| compound | case | functional | remark | complexation free energy at 25 °C (reactant complex minus separated reactants) [kJ mol⁻¹] | ΔG(INT1) at 25 °C relative to separated reactants (scissile bond intact, incoming non-water ligand coordinated to the metal) [kJ mol⁻¹] | Gibbs energy change from the separated reactants to transition state 2 (formation of the W–F bond accompanied by hydrogen transfer) at 25 °C [kJ mol⁻¹] | relative Gibbs energy ΔG of INT2 (bond uncleaved, incoming non-water group bound to the metal, 25 °C, separated reactants as zero) [kJ mol⁻¹] | ΔG‡ for W-O bond cleavage via TS3 measured from the separated reactants at 25 °C [kJ mol⁻¹] |
|---|---|---|---|---|---|---|---|---|
| W-O bond breaking by HF2⁻(aq) in WO3 modeled as a WO2(OH)-OWO2OH cluster | 3 additional explicit H₂O, etchant at 1 mol L⁻¹, path starting with binding of the new group at the metal center | PBE0-D3(BJ)/SMD//B3LYP-D4 | this method missed its lab check; includes the metal's uptake of water; the metal may hold too few waters; forms with a further bridge, which can be much lower, were left out | -42.1 | -58.7 | -36.8 | -83.4 | -33.7 |